First-principles data

At the r2SCAN on HSE06 geometries level, W on Zr's site in monoclinic ZrO2 [P21/c] (charge 0, spin 1, about C1 symmetry, nucleus: Zr with 7 O at 2.05 to 2.28 Å, 3.44 Å from the atom with the most spin) (remark: hardly checked against measurements for such a metal; the isotropic part lacks core polarization; in a test radical the isotropic part was over 25% off the all-electron value) shows an anisotropic component (A∥ − A_iso)/2 of the ⁹¹Zr hyperfine tensor of -0.34 MHz.